First-principles data

AsCuO2 (space group P-1, No. 2), 2D slab, 3L
functional: HSE06+D3(BJ)
ionisation energy: 5.2 eV

BeSnSb2, (110) film, about 11 Å thick (on the ordered crystal's own axes), with P for the outermost Sb
functional: v2-sregTM
ionisation energy: 4.9 eV

FeAsSe (space group P21/c), (010) surface, 14.5 Å film
functional: HSE06
ionisation energy: 4.8 eV

InAsF6 (space group R-3), (11-20) surface, 15.2 Å film
functional: r2SCAN
ionisation energy: 7.9 eV